TiRuO₄ (Cmmm, No. 65); r2SCAN meta-GGA; largest atomic magnetic moment: 1.05 μB; net magnetization: 0.00 T; absolute DOS spin polarization at EF: 0.00 %; min(E_non-FM) − EFM: -84 meV per magnetic atom
Hf₂Co₃Ni₄ (C2/m, No. 12); r2SCAN meta-GGA; largest atomic magnetic moment: 1.63 μB; net magnetization: 0.00 T; absolute DOS spin polarization at EF: 0.00 %; min(E_non-FM) − EFM: -9 meV per magnetic atom
PdCrTiO₆ (P4₂nm, No. 102); r²SCAN+U; largest atomic magnetic moment: 1.77 μB; net magnetization: 0.25 T; min(E_non-FM) − EFM: 2 meV per magnetic atom
LiLa₂FeO₆ (R3̄, No. 148); r²SCAN+U; largest atomic magnetic moment: 2.65 μB; net magnetization: 0.00 T; min(E_non-FM) − EFM: -9 meV per magnetic atom
Na₃V₃O₈ (P3̄m1, No. 164); r2SCAN meta-GGA (remark: the magnetic order is undecided); largest atomic magnetic moment: 1.34 μB; net magnetization: 0.00 T
Mn₆SiB₂ (Immm, No. 71); r2SCAN meta-GGA; largest atomic magnetic moment: 2.95 μB; net magnetization: 0.00 T; absolute DOS spin polarization at EF: 0.00 %; min(E_non-FM) − EFM: -84 meV per magnetic atom
Hf₃WN₄ (Pm3̄m, No. 221); r2SCAN meta-GGA (remark: the magnetic order is undecided); largest atomic magnetic moment: 0.17 μB; net magnetization: 0.04 T; absolute DOS spin polarization at EF: 8 %; min(E_non-FM) − EFM: 3 meV per magnetic atom
GdAgTe₂ (P4̄2₁m, No. 113); HSE06 hybrid DFT (remark: the magnetic order is undecided); largest atomic magnetic moment: 7.04 μB; net magnetization: 0.00 T; min(E_non-FM) − EFM: -1 meV per magnetic atom
ZnCrF5 (C2/c); r²SCAN+U; largest atomic magnetic moment: 2.38 μB; net magnetization: 0.00 T; min(E_non-FM) − EFM: -5 meV per magnetic atom
Mg₈Mn₃O₁₁ (R3̄m, No. 166); r²SCAN+U; largest atomic magnetic moment: 4.24 μB; net magnetization: 0.00 T; min(E_non-FM) − EFM: -48 meV per magnetic atom
Sc₂IrO₆ (P4₂/mnm, No. 136); r2SCAN meta-GGA; largest atomic magnetic moment: 1.10 μB; net magnetization: 0.00 T; min(E_non-FM) − EFM: -67 meV per magnetic atom
FeBe₃ (Pm3̄m, No. 221); OFR2 (remark: the magnetic order is undecided); largest atomic magnetic moment: 1.63 μB; net magnetization: 0.57 T; absolute DOS spin polarization at EF: 43 %
MnPt₄ (I4/m, No. 87); r2SCAN meta-GGA; largest atomic magnetic moment: 4.07 μB; net magnetization: 0.00 T; absolute DOS spin polarization at EF: 0.00 %; min(E_non-FM) − EFM: -74 meV per magnetic atom
BiCu3Mn4O12 (Im-3); r2SCAN meta-GGA; largest atomic magnetic moment: 2.73 μB; net magnetization: 0.60 T; absolute DOS spin polarization at EF: 100 %
YFe₂Al (R3̄m, No. 166); r2SCAN meta-GGA; largest atomic magnetic moment: 2.50 μB; net magnetization: 0.00 T; absolute DOS spin polarization at EF: 0.00 %; min(E_non-FM) − EFM: -32 meV per magnetic atom
ZnRuO4 (P2/c); r2SCAN meta-GGA; largest atomic magnetic moment: 0.80 μB; net magnetization: 0.00 T; min(E_non-FM) − EFM: -47 meV per magnetic atom
CoIn2 (Fm-3m); r2SCAN meta-GGA; largest atomic magnetic moment: 1.41 μB; net magnetization: 0.00 T; absolute DOS spin polarization at EF: 0.00 %; min(E_non-FM) − EFM: -50 meV per magnetic atom
Sr₁₂Zn₂Co₆O₂₅ (C2/m, No. 12); r²SCAN+U; largest atomic magnetic moment: 2.78 μB; net magnetization: 0.00 T; min(E_non-FM) − EFM: -8 meV per magnetic atom
BaCrN2 (I-42d); r2SCAN meta-GGA; largest atomic magnetic moment: 1.64 μB; net magnetization: 0.37 T; absolute DOS spin polarization at EF: 100 %; min(E_non-FM) − EFM: 44 meV per magnetic atom
Cr₆O₁₁ (P1̄, No. 2); HSE06 hybrid DFT; largest atomic magnetic moment: 2.35 μB; net magnetization: 1.00 T
hexagonal Rb₂MnF₆; r²SCAN+U (remark: the magnetic order is undecided); largest atomic magnetic moment: 2.50 μB; net magnetization: 0.24 T; min(E_non-FM) − EFM: 0.0 meV per magnetic atom
TiFeCoGe (F4̄3m, No. 216); r2SCAN meta-GGA; largest atomic magnetic moment: 1.45 μB; net magnetization: 0.00 T; absolute DOS spin polarization at EF: 0.00 %; min(E_non-FM) − EFM: -64 meV per magnetic atom
Tb₄CdS₂ (Cmcm, No. 63); r2SCAN meta-GGA (remark: 4f moments left out; the magnetic order is undecided); largest atomic magnetic moment: 0.06 μB; net magnetization: 0.04 T; absolute DOS spin polarization at EF: 3 %
NiTiTeO₆ (P4₂nm, No. 102); r2SCAN meta-GGA; largest atomic magnetic moment: 1.65 μB; net magnetization: 0.00 T; min(E_non-FM) − EFM: -8 meV per magnetic atom
HoCrO4 (I41/amd); r²SCAN+U (remark: 4f moments left out); largest atomic magnetic moment: 0.80 μB; net magnetization: 0.15 T; min(E_non-FM) − EFM: 5 meV per magnetic atom
CaV₄O₉ (P4/n, No. 85); HSE06 hybrid DFT; largest atomic magnetic moment: 0.69 μB; net magnetization: 0.00 T; min(E_non-FM) − EFM: -8 meV per magnetic atom
Mn₅Ti(PO₄)₆ (P1, No. 1); r²SCAN+U (remark: the magnetic order is undecided); largest atomic magnetic moment: 4.23 μB; net magnetization: 0.35 T; min(E_non-FM) − EFM: -2 meV per magnetic atom
Ba₄Sc₃O₁₀ (I4/mmm, No. 139); r2SCAN meta-GGA (remark: the magnetic order is undecided); largest atomic magnetic moment: 0.34 μB; net magnetization: 0.13 T; absolute DOS spin polarization at EF: 100 %; min(E_non-FM) − EFM: 4 meV per magnetic atom
Sr₂CuSeO₆ (C2/m, No. 12); HSE06 hybrid DFT; largest atomic magnetic moment: 0.77 μB; net magnetization: 0.00 T; min(E_non-FM) − EFM: -35 meV per magnetic atom
ScV₂O₄ (I4₁/amd, No. 141); r²SCAN+U; largest atomic magnetic moment: 1.84 μB; min(E_non-FM) − EFM: -90 meV per magnetic atom
FeCo₆ (C2/m, No. 12); r2SCAN meta-GGA; largest atomic magnetic moment: 2.96 μB; net magnetization: 2.16 T; absolute DOS spin polarization at EF: 69 %; min(E_non-FM) − EFM: 174 meV per magnetic atom
VSb4O12 (P1); r²SCAN+U (remark: the magnetic order is undecided); largest atomic magnetic moment: 0.78 μB; net magnetization: 0.06 T; min(E_non-FM) − EFM: 0.0 meV per magnetic atom